Computed values

With r²SCAN, we obtain for the recoil ejection of OH from the surface of rearranged form of bare monoclinic HfO2(001), then modified (added HCl: 0.9 per nm²) (T = 0 K, supercell area 1.06 nm², outward normal recoil of the whole OH species, with its O atom 0.94 Å deeper than the topmost atom and 2 O–Hf bonds to the surface) an average O-Hf bond length to the surface before the kick of 2.16 Å, an O–H distance inside the group before the recoil kick of 0.96 Å, a net charge of the group from Bader analysis before the impulse of -0.67 e, a pre-kick Bader charge of the kicked O of -1.35 e and a pre-recoil average Bader net charge of the hafnium atoms bonded to it of 2.58 e.